First-principles data

| Crystal | Method | Remark | Result |
|---|---|---|---|
| the reaction RuO3(OH)* → RuO4* + H* on Ru(0001) | harmonic transition-state theory on optB88-vdW//rev-vdW-DF2 | the same calculation in rev-vdW-DF2 missed its lab check on barriers | log10 of the forward rate constant in s⁻¹ (200 °C) 4.5; log10 of the forward rate constant in s⁻¹ (300 °C) 6.0; log10 of the forward rate constant in s⁻¹ (400 °C) 7.0; log10 of the backward rate constant in s⁻¹ (300 °C, per site at unit coverages) 4.9 |
| CH$_{2}$CO(ads) → CHCO(ads) + H(ads) on the Mo(110) surface | harmonic transition-state theory on RPBE//rev-vdW-DF2 | - | log10 of the forward rate constant in s⁻¹ (200 °C) 8.9; log10 of the forward rate constant in s⁻¹ (300 °C) 9.6; log10 of the forward rate constant in s⁻¹ (400 °C) 10.2; log10 of the backward rate constant in s⁻¹ (300 °C, per site at unit coverages) 3.2; log10 of the reaction probability per collision from the gas (300 °C) 0.0 |
| elementary step cyclo[CCCHCHCHCH]* → cyclo[CCCCHCHCH]* + H* on the Ir(211) surface | harmonic transition-state theory on RPBE//rev-vdW-DF2 | - | log10 of the forward rate constant in s⁻¹ (200 °C) 2.3; log10 of the forward rate constant in s⁻¹ (300 °C) 4.2; log10 of the forward rate constant in s⁻¹ (400 °C) 5.6; log10 of the backward rate constant in s⁻¹ (300 °C, per site at unit coverages) 0.9 |
| reaction H$_{2}$O* + Cl* → HCl* + OH* on the Rh(111) surface | harmonic transition-state theory on r2SCAN+rVV10//rev-vdW-DF2 | the same calculation in rev-vdW-DF2 missed its lab check on barriers; only an estimate, as no saddle converged; the slab's lower magnetic state isn't used | log10 of the forward rate constant in s⁻¹ (200 °C, per site at unit coverages) -3.7; log10 of the forward rate constant in s⁻¹ (300 °C, per site at unit coverages) -0.9; log10 of the forward rate constant in s⁻¹ (400 °C, per site at unit coverages) 1.1; log10 of the backward rate constant in s⁻¹ (300 °C, per site at unit coverages) 11.2 |